First-principles data

r2SCAN+rVV10 predicts that Ag3Cd5Ga9Te20 (space group R3) has a bulk modulus of 23 GPa. PBEsol gives MoTc6Ni (space group P-6m2) a bulk modulus of 306 GPa. r2SCAN+rVV10 predicts that VWSe2S2 (space group P-6m2) has a bulk modulus of 49 GPa. r2SCAN gives CoOs2As6 (space group P-1) a bulk modulus of 164 GPa.